DFT results

Crystal	Space group	System	Method	Remark	Ionization energy [eV]
Ga3NPSb(11-20)	No. 156	5.6 Å film	r²SCAN	-	5.03
lithium metasilicate(110)	No. 36	9.3 Å film	PBEsol	-	5.82
CsRbTlSb	Imm2	(010) surface, 12.4 Å film	PBEsol	-	1.98
F2ORe	-	bismuth dopant on a rhenium site in a sheet, 1 in 8	HSE06	doubtful	7.26
Bi2Se2Te	-	S substituting for Se (3-fold site) in a sheet, 25% S	sX-LDA	doubtful	5.95
FrH5Rb4(100)	No. 71	6.4 Å film	HISS	-	3.80
In2Se3Zr	No. 11	2D form, 2 layers	HLE17	-	4.91
AlHSiSr(11-20)	No. 156	8.4 Å film	PBEsol	-	4.08